First-principles data

When Hg8Cd7PtO16 (No. 12) is calculated with DFT-r2SCAN, the density is 9.51 g/cm³, the energy above competing phases is 39 meV/atom and the cohesive energy is 2.72 eV/atom.
When PuHgBi2 (No. 123) is calculated with DFT-r2SCAN, the density is 12.85 g/cm³, the energy above competing phases is 9 meV/atom, the cohesive energy is 2.48 eV/atom and the states at Fermi level is 0.67 per eV per atom.
We ran DFT-r2SCAN on half-Heusler ErAuPb and found that its density is 12.41 g/cm³, its energy above competing phases is -72 meV/atom and its states at Fermi level is 0.04 per eV per atom.
We ran DFT-r2SCAN on Zn2ScSbO6 (No. 146) and found that its density is 5.86 g/cm³, its energy above competing phases is 46 meV/atom and its cohesive energy is 4.80 eV/atom.
We ran DFT-r2SCAN on ZnGa2SiP4 (No. 121) and found that its density is 3.78 g/cm³, its energy above competing phases is 1 meV/atom and its cohesive energy is 3.63 eV/atom.
We ran DFT-r2SCAN on HgBe2Se3 (Fdd2) (no spin) and found that its density is 6.12 g/cm³ and its cohesive energy is 3.27 eV/atom.
When ZrBeSi (No. 194) is calculated with DFT-PBEsol, the density is 4.99 g/cm³, the energy above competing phases is -94 meV/atom and the states at Fermi level is 0.15 per eV per atom. Measurements on it find a density of 4.95 g/cm³ (filled NiAs type, X-ray diffraction).
When CuAsSe (Pnma) is calculated with DFT-r2SCAN, the density is 5.62 g/cm³, the energy above competing phases is -33 meV/atom, the cohesive energy is 3.27 eV/atom and the states at Fermi level is 0.09 per eV per atom. When CuAsSe (Pbcn) is measured, the density is 5.5 g/cm³ (single crystal, measured density).